PET-MAD-S 1.6 (machine-learned potential) gives Th2N2BrCl in P2_1/m (2/2 SL) a bulk elastic modulus of 64 GPa.

PET-OMat-S (machine-learned potential) predicts that NiPt2Co in Pmmm has a bulk elastic modulus of 189 GPa.

PET-OMat-S (machine-learned potential) gives SnPdAgCu in P2_1 (2/2 SL) a bulk elastic modulus of 106 GPa.

PET-OMat-S (machine-learned potential) predicts that YAl2SiGe in P-3m1 (2 + 2 superlattice) has a bulk elastic modulus of 71 GPa.